Calculated properties

Task: estimate the DFT (r2SCAN) result for tetragonal Sc5Te4 (I4/m, No. 87).
Answer: computed energy band gap 0.00 eV

Task: estimate the DFT (r2SCAN) result for monoclinic ZnTiTa2O8 (P2, No. 3).
Answer: shear modulus 77 GPa and elastic modulus 203 GPa